Calculated properties

Within r²SCAN, near-interfacial V_O defect with one F atom added, a-Al2O3 on a-SiO2 (distance from interface 2 into the amorphous Al2O3: 1.2 Å) (remark: one site in one model; a lower structure may be missing; not checked against measurements) is found to have a binding energy (positive if bound) relative to a free F atom (Fermi level at the VBM of amorphous Al2O3) of 3.56 eV and a binding energy (positive if bound) relative to a free F atom (Fermi level at mid-gap of amorphous Al2O3) of 5.74 eV.